Simulation summary

| crystal | space group | theory | result |
|---|---|---|---|
| SSe2Sr6Te3 | C2/m, No. 12 | r2SCAN+rVV10 | average Bader volume per Sr atom 20.0 Å^3; average Bader volume per Te atom 50.5 Å^3; average Bader volume per Se atom 42.7 Å^3; average Bader volume per S atom 39.3 Å^3 |
| Ga2Mn3SiTm3 | P-62m, No. 189 | DFT (r2SCAN) | average Bader volume per Tm atom 16.3 Å^3; average Bader volume per Mn atom 16.8 Å^3; average Bader volume per Ga atom 25.1 Å^3; average Bader volume per Si atom 23.0 Å^3 |